With r2SCAN, we obtain for BaY2S3 (space group P-3m1) a shear modulus of 44.7 GPa, a Young's modulus of 112 GPa, a Poisson ratio of 0.26, a density of 4.70 g/cm³, a hydrostatic bulk modulus of 76.5 GPa and a universal anisotropy index of 1.3.
Calculations on RbBa2OsO6 (space group P21/c) with r2SCAN yield a magnetisation of 0.068 T and a spin polarisation at Fermi level of 100 %.
With r2SCAN+rVV10, we obtain for NbTe2 (space group Fmm2) a wavelength (dip in reflectance) of 440 nm and a reflectance (dip in reflectance) of 35 %.
With r2SCAN, we obtain for Nd4Mg3Co2 (space group P2/m) a states at the Fermi level per eV per atom of its element (Nd 5d) of 1.09 and a states at the Fermi level per eV per atom of its element (Co 3d) of 0.51.
Calculations on Pd3CuAl2 (space group P4/mmm) with r2SCAN yield a bulk modulus of 171 GPa.
Calculations on Zr2FeCo (space group Fm-3m) with r2SCAN yield a shear modulus of 64.9 GPa, a Young's modulus of 167 GPa, a Poisson ratio of 0.29, a density of 7.53 g/cm³, a hydrostatic bulk modulus of 132 GPa and a universal anisotropy index of 0.25.
Calculations on C15H12N2O2S (space group P21) with r2SCAN+rVV10 yield a mean Bader basin volume (C) of 10.1 Å³, a mean Bader basin volume (H) of 6.0 Å³, a mean Bader basin volume (O) of 16.6 Å³, a mean Bader basin volume (N) of 12.5 Å³ and a mean Bader basin volume (S) of 29.4 Å³.
With r2SCAN+rVV10, we obtain for BaIn4Te7 (space group Pmn21) a hole mass (along b) of 0.32 m_e, a hole mass (along c) of 2.3 m_e and a hole mass (along a) of 3.0 m_e.